First-principles data

crystal & space group & functional & remark & formation energy referenced to the I4mm phases of Cs$_{2}$TlCl$_{5}$ and Rb$_{2}$TlCl$_{5}$ [meV atom⁻¹] \\
\hline
Cs$_{3}$RbTl$_{2}$Cl$_{10}$ & Pmm2, no. 25 & PET-MAD-S 1.6 (machine-learned potential) & doubtful: the cell and its end members may not have kept one structure & 0.946 \\